DFT results

rev-vdW-DF2 predicts that gaseous TiC6Cl2H14O2 in the saturated vapor over solid Ti2(OiPr)4Cl4 (P21/c phase, molecular solid, 2 formula units in each primitive cell) (remark: this method missed its lab check on differences between like compounds; melting and decomposition are ignored; this method overstates metal-organics' vapor pressures, on average over tenfold; a very soft mode may overstate the entropy and pressure; this functional's sublimation energies depend on the pseudopotentials) has a gas-phase mole fraction at the 1 Torr saturation temperature of 1.
r2SCAN+rVV10//rev-vdW-DF2 gives gaseous GaBr3 in the saturated vapor over solid Ga2Br6 (molecular crystal, space group P21/c, 2 formula units per primitive cell) (remark: the same calculation in rev-vdW-DF2 missed its lab check on differences between like compounds; melting and decomposition are ignored; a very soft mode may overstate the entropy and pressure) a gas-phase mole fraction at the 1 Torr saturation temperature of 0.046.
PBE0-D4//rev-vdW-DF2 predicts that gaseous In2(C2H7N2)2(Me)4 in the saturated vapor over solid In2(C2H7N2)2(Me)4 (C2H7N2 has SMILES CN(C)[NH-]) (molecular crystal, P-1, Z = 1 per primitive cell, hypothetical packing taken from the Ga analogue) (remark: the same calculation in rev-vdW-DF2 missed its lab check on differences between like compounds; melting and decomposition are ignored; this method overstates metal-organics' vapor pressures, on average over tenfold; the real compound may be bridged, and far less volatile) has a gas-phase mole fraction at the 1 Torr saturation temperature of 1.
PBE0-D4//rev-vdW-DF2 gives gaseous Ga2I6 in the saturated vapor over solid Ga2I6 (P21/c phase, molecular solid, 2 formula units in each primitive cell) (remark: the same calculation in rev-vdW-DF2 missed its lab check on differences between like compounds; melting and decomposition are ignored) a gas-phase mole fraction at the 1 Torr saturation temperature of 0.022.